- Lu5Sn3O in I4/mcm: r2SCAN meta-GGA dNN(Lu–O) 2.17 Å, dNN(Lu–Sn) 3.05 Å
- CsWCl6 in C2/c: r2SCAN+U+rVV10 dNN(W–Cl) 2.33 Å, dNN(Cs–Cl) 3.53 Å
- Ti2Rh9Ir in P4/mmm: r2SCAN meta-GGA dNN(Ti–Rh) 2.66 Å, dNN(Rh–Ir) 2.69 Å, dNN(Rh–Rh) 2.69 Å
- PbZnP2O7 in P21/c: r2SCAN meta-GGA dNN(P–O) 1.52 Å, dNN(Zn–O) 2.01 Å, dNN(Pb–O) 2.45 Å
- Cr2Ir3B5 in Imm2: r2SCAN meta-GGA dNN(B–B) 1.75 Å, dNN(Cr–B) 2.11 Å, dNN(Ir–B) 2.12 Å
- Ba12SrPd7 in R-3: r2SCAN meta-GGA dNN(Ba–Pd) 3.12 Å, dNN(Sr–Pd) 3.26 Å
- PtGa in P213: r2SCAN meta-GGA dNN(Pt–Ga) 2.60 Å
- TiAuIn in P63/mmc: r2SCAN meta-GGA dNN(Au–In) 2.69 Å, dNN(Ti–Ti) 3.00 Å
- C10H11BrClNO3 in P21: r2SCAN+rVV10 dNN(C–Br) 1.90 Å
- BaSrPdPt in Amm2: r2SCAN meta-GGA dNN(Pd–Pt) 2.81 Å, dNN(Sr–Pd) 3.17 Å, dNN(Ba–Pt) 3.25 Å
- Rh3ZnB in P63/mmc: r2SCAN meta-GGA dNN(Rh–B) 2.06 Å, dNN(Rh–Zn) 2.79 Å
- La2Cu3Sn6 in Cmcm: r2SCAN meta-GGA dNN(Cu–Sn) 2.60 Å, dNN(La–Cu) 3.25 Å, dNN(La–Sn) 3.32 Å
- C11H11N5O5 in P-1: r2SCAN+rVV10 dNN(H–N) 1.01 Å, dNN(H–O) 1.04 Å, dNN(C–H) 1.08 Å, dNN(C–O) 1.23 Å, dNN(O–N) 1.23 Å, dNN(C–N) 1.32 Å
- NaMnNpBr6 in P-31c: r2SCAN+U dNN(Mn–Br) 2.71 Å, dNN(Np–Br) 2.91 Å, dNN(Na–Br) 3.02 Å
- Li3Ce2PuS6 in C2/m: r2SCAN meta-GGA dNN(Li–S) 2.72 Å, dNN(Pu–S) 2.80 Å, dNN(Ce–S) 2.84 Å
- NaIrAsO6 in P-31c: r2SCAN meta-GGA dNN(As–O) 1.84 Å, dNN(Ir–O) 1.93 Å, dNN(Na–O) 2.40 Å
- Ti4Ta2Ge3C3 in C2/c: r2SCAN meta-GGA dNN(Ti–C) 2.13 Å, dNN(Ta–C) 2.14 Å, dNN(Ti–Ge) 2.71 Å
- KMnCl2F in P4/mmm: r2SCAN+U dNN(Mn–F) 2.04 Å, dNN(Mn–Cl) 2.58 Å, dNN(K–Cl) 3.29 Å
- KTlAs2O7 in P1: r2SCAN meta-GGA dNN(As–O) 1.66 Å, dNN(Tl–O) 2.20 Å, dNN(K–O) 2.74 Å
- ScNiGa in Pnma: r2SCAN meta-GGA dNN(Ni–Ga) 2.42 Å, dNN(Sc–Ni) 2.69 Å
- C40H34N4 in P-1: r2SCAN+rVV10 dNN(H–N) 1.01 Å, dNN(C–H) 1.08 Å, dNN(C–C) 1.33 Å, dNN(C–N) 1.37 Å
- LaAl8 in I4/mmm: r2SCAN meta-GGA dNN(Al–Al) 2.67 Å, dNN(La–Al) 3.12 Å
- LaCdNpO6 in P-31c: r2SCAN meta-GGA dNN(Np–O) 2.02 Å, dNN(Cd–O) 2.30 Å, dNN(La–O) 2.44 Å
- AgGaAl4 in P2/c: r2SCAN meta-GGA dNN(Ga–Al) 2.77 Å, dNN(Al–Al) 2.78 Å, dNN(Ag–Al) 2.79 Å
- Y5BiS4 in C2/m: r2SCAN meta-GGA dNN(Y–S) 2.74 Å, dNN(Y–Bi) 3.02 Å
- TbYbS3 in Cmcm: r2SCAN meta-GGA dNN(Yb–S) 2.63 Å, dNN(Tb–S) 2.72 Å
- Ti2BiSe in P21/c: r2SCAN meta-GGA dNN(Ti–Se) 2.57 Å, dNN(Ti–Bi) 2.78 Å
- Mg6IrPt2 in P-3m1: r2SCAN meta-GGA dNN(Mg–Ir) 2.54 Å, dNN(Mg–Pt) 2.66 Å
- C17H8F3N5 in P-1: r2SCAN+rVV10 dNN(C–H) 1.08 Å, dNN(C–N) 1.16 Å, dNN(N–N) 1.33 Å, dNN(C–F) 1.34 Å, dNN(C–C) 1.36 Å
- Ca3N in P63/mcm: r2SCAN+rVV10 dNN(Ca–N) 2.40 Å
- La5PdSn2 in Pbam: r2SCAN meta-GGA dNN(La–Pd) 2.96 Å, dNN(La–Sn) 3.32 Å
- CsAg3F6 in P1: r2SCAN meta-GGA dNN(Ag–F) 2.08 Å, dNN(Cs–F) 2.92 Å